Computed values

gaseous InOCl, name: chlorooxoindium by G0W0@ωB97X-D3(BJ)//ωB97X-D3(BJ) (remark: not checked against measurements) => vertical ionization energy from occupied level 8 (counted from the HOMO, degenerate levels as one) 28.3 eV
gaseous CdBr2, name: cadmium dibromide by G0W0@ωB97X-D3(BJ)//ωB97X-D3(BJ) (remark: not checked against measurements) => vertical ionization energy from occupied level 8 (counted from the HOMO, degenerate levels as one) 24.2 eV
gaseous SnF4(PMe3), name: tetrafluoro(trimethylphosphine)tin by G0W0@ωB97X-D3(BJ)//ωB97X-D3(BJ) (remark: not checked against measurements) => vertical ionization energy from occupied level 8 (counted from the HOMO, degenerate levels as one) 15.3 eV, vertical ionization energy from occupied level 9 (counted from the HOMO, degenerate levels as one) 15.7 eV, vertical ionization energy from occupied level 10 (counted from the HOMO, degenerate levels as one) 16.3 eV, vertical ionization energy from occupied level 11 (counted from the HOMO, degenerate levels as one) 16.7 eV, vertical ionization energy from occupied level 12 (counted from the HOMO, degenerate levels as one) 17.7 eV, vertical ionization energy from occupied level 13 (counted from the HOMO, degenerate levels as one) 19.6 eV